DFT results

Compound  Space group  Case  Theory  Remark  Conduction-band effective mass [m_0]
monoclinic Cs₂BaCd₂O₄  C2/m, No. 12  -  rVV10  -  0.36
monoclinic Al₂YBiO₆  Cm, No. 8  -  PBEsol  -  0.51
tetragonal SnZnHg₂S₄  P-42m, No. 111  -  HISS+SOC  -  0.37
triclinic CaMg₃Nb₂N₆  P1, No. 1  -  r2SCAN  -  0.65
Zn4Cd6SeSTe8  P1  -  PBEsol  -  0.07
rhombohedral RbYTl₂I₆  R3, No. 146  -  PBEsol  doubtful  1.83
palmierite-type K₂PbMo₂O₈  -  -  HSE06  doubtful  1.40
H4NI  P4/nmm  sheet, 1 layer  BEEF-vdW  -  0.52